{"compound": "K₂PtSb₂", "space_group": "Cmcm", "method": "r²SCAN+SOC", "electron band mass [m0]": 0.16}
{"compound": "Cs2TeBr6", "space_group": "I4/mmm", "method": "DFT-HSE06", "density ρ [g/cc]": 4.104, "average nearest-neighbor distance [Å]": 2.985, "a [Å]": 7.932, "cell length c [Å]": 11.23, "average distance from the Cs site to its 12 nearest neighbors [Å]": 3.968}
{"compound": "NaLi2YP2", "space_group": "P-3m1", "system": "on the lattice of NaLi2AcP2", "method": "DD-RSH-CAM", "calculated band gap [eV]": 1.32}
{"compound": "RhPtRuAl₃", "space_group": "P4mm", "method": "DFT-PBEsol", "formation energy per atom [eV/atom]": -0.95}
{"compound": "Sc2HfNbO", "space_group": "P4/mmm", "method": "DFT-r2SCAN", "average volume per atom [Å³/atom]": 17.3}
{"compound": "HgBe4SSe4", "space_group": "R3m", "method": "PET-OMAD-S (machine-learned potential)", "Hill shear modulus [GPa]": 36.36, "Young's modulus E in the Hill approximation [GPa]": 92.70, "elastic constant C11 [GPa]": 113.1, "elastic constant C12 [GPa]": 38.04, "elastic constant C13 [GPa]": 40.86, "elastic constant C33 [GPa]": 160.3}
{"compound": "HfTiAg", "space_group": "P4/nmm", "method": "optB88-vdW", "N(E) within ~0.2 eV of EF [states/eV per atom]": 0.527}
{"compound": "ordered BeSe₀.₅S₀.₅", "space_group": "Imma", "method": "SCAN+rVV10", "formation energy per atom [eV/atom]": -0.95}
{"compound": "ordered ZrCuGa₀.₅Al₀.₅", "space_group": "P6̄m2", "method": "DFT-r2SCAN", "average volume per atom [Å³/atom]": 16.6}
{"compound": "ZrRuTe", "space_group": "F-43m", "method": "N12", "remark": "doubtful", "static relative permittivity": 26.3}
{"compound": "CZGeSe", "space_group": "I4̄", "method": "DFT-r2SCAN", "harmonic average of the effective mass of holes over crystal directions [m0]": 0.154}
{"compound": "ZrInAl₂", "space_group": "P4/mmm", "method": "DFT-HSE06", "remark": "without LO-TO splitting", "maximum zone-center phonon frequency (no LO-TO splitting) [cm-1]": 292}